Computed values

r2SCAN+rVV10 run on native oxide of molybdenum, modeled as amorphous MoO3 with 4.1 OH per nm², reaction Ru(tmm)(CO)3 → Ru(tmm)(CO)2* + CO (Ru(tmm)(CO)3 = tricarbonyl(trimethylenemethane)ruthenium) at a full inhibitor layer of pyridine (bound by pyridine → C5H4N* + H*; 2.0 per nm²), 1.46 nm² supercell (remark: its electronic state is in doubt; one patch of a glass that a learned potential made) finished: Bader net atomic charge of the reacting O at the saddle point = -1.23 e, Bader net atomic charge of the reacting Ru at the saddle point = 0.86 e, Bader net atomic charge of the reacting C at the saddle point = 1.11 e
r2SCAN+rVV10 run on bare Ru(0001) slab, H2O adsorbed on a full inhibitor layer of N,N-dimethylaniline (bound by PhNMe2 → C8H10N* + ½ H2; 1.9 per nm²), 1.57 nm² supercell finished: shortest distance from the molecule's H to the surface's Ru = 2.57 Å, net Bader charge of the adsorbed molecule = -0.05 e
transition-state theory on rev-vdW-DF2//r2SCAN+rVV10 run on hydroxylated (-111) surface of monoclinic HfO2 with terminal and bridging OH coverages of 2.3 and 2.3 nm⁻², respectively, reaction O-H* + MoO2Cl2 → O-MoO2Cl* + HCl at a full inhibitor layer of butanethiol (bound by BuSH + OH* → C4H9S* + H2O; 3.8 per nm²), 1.31 nm² periodic slab, gas held at 10 Pa (remark: not checked against measurements; from a constrained structure, not a true saddle; the inhibitors move aside, over an unknown barrier; the products lie above the transition state; the separated products may be too high; with estimated vibrations) finished: log10(r_net / s⁻¹) per site at 250 °C, competing reactions neglected = -7.5, log10(r_net / s⁻¹) per site at 400 °C, competing reactions neglected = -5.4, log10(r_net / s⁻¹) per site at 550 °C, competing reactions neglected = -4.2
rev-vdW-DF2//r2SCAN+rVV10 run on bare Mo(110) slab, reaction Ru(acac)2(CO)2 → Ru(acac)(CO)2* + acac* (Ru(acac)2(CO)2 = bis(acetylacetonato)dicarbonylruthenium), 1.54 nm² supercell (remark: not checked against measurements; a structure isn't fully relaxed) finished: E(adsorbed products) − E(separated reactants) = -5.71 eV
r2SCAN+rVV10 run on bare TiN(100), reaction Mo(cht)(CO)3 → C10H7MoO3* + H* (by C-H scission, on the surface's metal atoms; Mo(cht)(CO)3 = tricarbonyl(cycloheptatriene)molybdenum) at a full inhibitor layer of aniline (bound by aniline → C6H6N* + ½ H2; 4.5 per nm²), 1.78 nm² cell (remark: not checked against measurements; from a constrained structure, not a true saddle; other bonds change too) finished: ΔETS (vs. separated reactants) = 3.99 eV, ETS − EIS, with the adsorbed state as initial state (IS) = 4.51 eV, increase in TS energy caused by the inhibitor, relative to the uninhibited surface, each at its best site = 4.70 eV
r2SCAN+rVV10 run on dehydrated surface of amorphous SiO2 bearing strained, exposed Si centers and 1.4 free OH groups per square nanometer, tricarbonyl(trimethylenemethane)ruthenium adsorbed on a full inhibitor layer of butanethiol (bound by BuSH → C4H9S* + H*; 0.7 per nm²), 1.45 nm² supercell (remark: not checked against measurements; one patch of a glass that a learned potential made; the slab has a lower form) finished: molecular adsorption energy (negative if bound) = -0.76 eV
transition-state theory on r2SCAN+rVV10 run on a-Si3N4 surface bearing 4.3 NH2 groups and 4.3 NH groups per nm², reaction Ru(tmm)(CO)3 → Ru(tmm)(CO)2* + CO (Ru(tmm)(CO)3 = tricarbonyl(trimethylenemethane)ruthenium) at a full inhibitor layer of pinacolborane (bound by HBpin + H* → BC6H12O2* + H2; 1.7 per nm²), less one molecule per cell,, 1.16 nm² periodic slab, gas held at 10 Pa (remark: not checked against measurements; an unconfirmed saddle; its edge-sharing tetrahedra may be unusually reactive; one patch of a glass that a learned potential made; the slab has a lower form; with estimated vibrations) finished: activation energy of the reaction from the adsorbed state, from the local Arrhenius slope at 250 °C = 1.69 eV, log10 of the frequency factor for reaction of the adsorbed molecule in s⁻¹ at 250 °C = 13.6, log10 k_fwd (k_fwd in s⁻¹, adsorbed reactant) at 250 °C = -2.6, log10(k_−1/s⁻¹) for the reverse step at 250 °C = 4.1, log10 of the reactive uptake coefficient at 250 °C = -13.6
transition-state theory on r2SCAN+rVV10 run on uncovered cubic TaN(100) in a distorted form, reaction MoCl5 → MoCl4* + Cl* at a full inhibitor layer of pyridine (bound by pyridine → C5H4N* + ½ H2; 5.2 per nm²), less one molecule per cell,, 1.54 nm² periodic slab, gas held at 10 Pa (remark: not checked against measurements; each molecule is taken to wait as the bound ion; from a constrained structure, not a true saddle; the adsorbed precursor is ionized, so this holds only at about one per cell; the ideal slab's distortion is peculiar to this cell; the top may be a constrained point on the way into the layer; with estimated vibrations) finished: activation energy of the reaction from the adsorbed state, from the local Arrhenius slope at 400 °C = 0.23 eV, log10 of the frequency factor for reaction of the adsorbed molecule in s⁻¹ at 400 °C = 12.2, log10 k_fwd (k_fwd in s⁻¹, adsorbed reactant) at 400 °C = 10.4, log10 of the site-normalised forward rate (s⁻¹) at 400 °C, reverse step neglected = 4.1
transition-state theory on r2SCAN+rVV10 run on bare Co(0001) slab, reaction C6H9* + H2O → hexyne + OH* at a full inhibitor layer of 3-hexyne (bound by hexyne → C6H9* + ½ H2; 3.4 per nm²), 1.47 nm² periodic slab, gas held at 10 Pa (remark: this method missed its lab check on layers' densities and losses) finished: Arrhenius activation energy for desorption of the gaseous product at 250 °C = 1.28 eV, log10 A (s⁻¹) for desorption of the gaseous product at 250 °C = 20.6, lg(k_des/s⁻¹) for gaseous product desorption, T = 250 °C = 8.3
r2SCAN+rVV10 run on rutile SnO2(110), hydroxylated (terminal OH: 4.7 nm⁻², bridging OH: 4.7 nm⁻²), reaction O-H* + MoOCl4 → O-MoCl4(OH)*, 1.29 nm² supercell (remark: this method missed its lab check on barriers; a lower, reacted state exists; includes a surface proton's move; other bonds change too; sensitive to the slab's thickness; the saddle may be that of another motion) finished: ETS − EIS, with the adsorbed state as initial state (IS) = 0.88 eV
r2SCAN+rVV10 run on (0001) surface of wurtzite CoO bearing 5.7 bridging OH groups per square nanometre, representing cobalt native oxide, reaction C3H9OSi* + H* → C3H10OSi at a full inhibitor layer of (dimethylamino)trimethylsilane (bound by SiMe3(NMe2) + H* → SiC3H9* + C2H7N; 2.8 per nm²), 1.40 nm² supercell (remark: this method missed its lab check on layers' densities and losses; the saddle may be that of another motion) finished: activation energy (E_act) = 1.41 eV
transition-state theory on rev-vdW-DF2//r2SCAN+rVV10 run on bare W(110), reaction Hf(NMe2)4 → C8H23HfN4* + H* (by C-H scission; Hf(NMe2)4 = tetrakis(dimethylamido)hafnium) at a full inhibitor layer of pentanenitrile (bound by BuCN → C5H8N* + ½ H2; 2.7 per nm²), less one molecule per cell,, 1.48 nm² cell, gas at 10 Pa (remark: not checked against measurements; an unconfirmed saddle; its electronic state is in doubt; with estimated vibrations) finished: activation energy of the reaction from the adsorbed state, from the local Arrhenius slope at 250 °C = 0.35 eV, log10 k_fwd (k_fwd in s⁻¹, adsorbed reactant) at 250 °C = 5.1
transition-state theory on r2SCAN+rVV10 (no better than guessing on published processes) run on Si0.5Ge0.5(100)-(2×1):Cl with one Cl bonded to each dimer atom versus amorphous SiO2 with 4.1 OH per square nanometre, initial uptake of SiCl4 with no inhibitor, precursor pressure at the surface 10 Pa (remark: this method missed its lab check on sticking probabilities; first steps on ideal surfaces, not a film's selectivity; one patch of a glass that a learned potential made; the limits are for a further step that takes 1 s or no time; the reference surface relaxed to a lower form; the slab has a lower form; this approach missed its lab check on selectivity) finished: lower bound on log10 of the ratio of the uptake rate on Cl-terminated SiGe to that on SiO2 at 400 °C = -19.0, lower bound on log10 of the ratio of the uptake rate on Cl-terminated SiGe to that on SiO2 at 500 °C = -18.1, lower bound on log10 of the ratio of the uptake rate on Cl-terminated SiGe to that on SiO2 at 600 °C = -17.5, upper bound on the base-10 logarithm of the ratio of the uptake rate on chlorine-passivated SiGe to that on SiO2 at 400 °C = -16.8, upper bound on the base-10 logarithm of the ratio of the uptake rate on chlorine-passivated SiGe to that on SiO2 at 500 °C = -14.4, upper bound on the base-10 logarithm of the ratio of the uptake rate on chlorine-passivated SiGe to that on SiO2 at 600 °C = -12.7
transition-state theory on HSE06-D3(BJ)//r2SCAN+rVV10 run on amorphous Al2O3 with 7.2 OH per nm², reaction O-H* + MoCl5 → O-MoCl4* + HCl at a full inhibitor layer of acetylacetone (enol) (bound by Hacac + OH* → C5H7O2* + H2O; 3.6 per nm²), less one molecule per cell,, 1.11 nm² cell, gas at 10 Pa (remark: not checked against measurements; a product has no bond to the surface, and might desorb; a surface atom is drawn up, over an unknown barrier; from a constrained structure, not a true saddle; one patch of a glass that a learned potential made; the slab has a lower form; the top may be a constrained point on the way into the layer; with estimated vibrations) finished: log10(r_net / s⁻¹) per site at 250 °C, competing reactions neglected = 2.5, log10(r_net / s⁻¹) per site at 400 °C, competing reactions neglected = 1.8, log10(r_net / s⁻¹) per site at 550 °C, competing reactions neglected = 1.3
r2SCAN+rVV10 run on Si(100)-(2×1), with one H on each dimer atom, carrying the product of Mo(PhEt)2 → Mo(PhEt)* + PhEt (with further changes of bonds), reaction MoH2(PhEt)* + H2 → MoH3(PhEt·H)*, 1.18 nm² supercell (remark: not checked against measurements; a lower path may exist; the precursor's own reaction is doubtful) finished: ETS − EIS, with the adsorbed state as initial state (IS) = 1.52 eV, ΔETS (vs. separated reactants) = 1.45 eV
transition-state theory on optB88-vdW//r2SCAN+rVV10 run on bare Cu(111) slab, tricarbonyl(trimethylenemethane)ruthenium adsorbed on a full inhibitor layer of imidazole (bound by imidazole → C3H3N2* + ½ H2; 6.1 per nm²), less one molecule per cell,, 1.48 nm² periodic slab, gas held at 10 Pa (remark: not checked against measurements; with estimated vibrations) finished: log10 θ_mol,eq (fractional, non-reactive) at 250 °C = -7.5
transition-state theory on r2SCAN+rVV10 run on bare Ir(111) slab, reaction [C5H14NSi]* + HfCl4 → Cl* + [C5H14NSi]HfCl3* at a full inhibitor layer of (dimethylamino)trimethylsilane (bound by SiMe3(NMe2) → SiC5H14N* + ½ H2; 1.9 per nm²), 1.59 nm² periodic slab, gas held at 10 Pa (remark: not checked against measurements; a higher saddle may lie on the way; an unconfirmed saddle; with estimated vibrations) finished: log10 of the frequency factor for reaction of the adsorbed molecule in s⁻¹ at 250 °C = 13.1, log10 of the site-normalised forward rate (s⁻¹) at 250 °C, reverse step neglected = 4.1
r2SCAN+rVV10 run on hydroxylated (0001) face of hexagonal La2O3 at an areal OH density of 10.0 nm⁻², reaction MoO2Cl2 → MoO2Cl* + Cl* at a full inhibitor layer of aniline (bound by aniline + OH* → C6H6N* + H2O; 3.3 per nm²), 1.20 nm² supercell (remark: not checked against measurements; other bonds change too; the slab has a lower form; the surface has many forms, and lower ones may exist) finished: E(adsorbed products) − E(separated reactants) = -1.37 eV
transition-state theory on rev-vdW-DF2//r2SCAN+rVV10 (no better than guessing on published processes) run on bare Ru(0001) versus amorphous InGaZnO4 with 6.9 OH per nm², initial uptake of bis(cyclopentadienyl)ruthenium with no inhibitor, precursor at 10 Pa (remark: this method missed its lab check on sticking probabilities; first steps on ideal surfaces, not a film's selectivity; one patch of a glass that a learned potential made; the slab has a lower form; this approach missed its lab check on selectivity; uptake on Ru(0001) may be too high) finished: log10 of the uptake rate ratio of Ru(0001) to InGaZnO4 at 150 °C = 17.1, log10 of the uptake rate ratio of Ru(0001) to InGaZnO4 at 250 °C = 14.7, log10 of the uptake rate ratio of Ru(0001) to InGaZnO4 at 350 °C = 13.1
HSE06-D3(BJ)//r2SCAN+rVV10 run on amorphous TiO2 with 4.1 OH per nm², bis(acetylacetonato)dicarbonylruthenium adsorbed, 1.46 nm² cell (remark: not checked against measurements; a lower, reacted state exists; one patch of a glass that a learned potential made) finished: molecular adsorption energy (negative if bound) = -1.46 eV